First-principles data

HSE06 on r²SCAN geometries predicts that an O atom (bonded to 2 In and 1 Ga at 1.81 to 2.10 Å) in a-InGaZnO$_4$ (low density, 4.75 g/cc) (defect-free, quenched sample 6) (remark: such values missed their lab check; a learned potential made the glass) has a ¹⁷O NMR quadrupolar coupling parameter C_Q of 4.62 MHz.